Calculations on eta-AuSn4 [Ccce] with DFT-HSE06 yield an electronic DOS in a window of about ±0.2 eV centered on the Fermi energy of 0.366 states/eV per atom.

With DFT-r2SCAN, we obtain for the (100) face of Au1 Ga1 Mg2 Se4 [I-42m] (14.8 Å thick) an ionization energy of 6.2 eV.

With PET-MAD-S 1.6 (machine-learned potential), we obtain for the (101) face of Al1 Ta2 [I4/mcm] (17.8 Å thick) a surface energy σ of 2.7 J/m^2.

With DFT-HSE06, we obtain for the (110) face of Co1 Ni1 Pt4 [P4/mmm] (7.7 Å thick) (remark: doubtful: the cells may be in different spin or electronic states, so their differences needn't come from the stated change) a magnetization M of 0.8 μB/atom.

With DFT-r2SCAN, we obtain for the (11-20) surface of RhNiSi4 [R-3m] (5.8 Å film) a WF of 4.9 eV.

With DFT-PBEsol, we obtain for Pd1 Pt2 Ti2 [P4/mbm] a ΔHf of -0.8 eV per atom.

With DFT-r2SCAN, we obtain for Cl4 Cu6 S3 Se1 [R3] a mean atomic volume of 21 A^3/atom.

Calculations on Co1 Ga4 Rh3 [P4/mmm] with PBEsol+DMFT yield a max. long-lived d moment (PM state) of 0.362 μ_B, a maximum equal-time d-shell moment of 1.423 μ_B and a quasi-particle mass in units of the bare band mass of 1.408.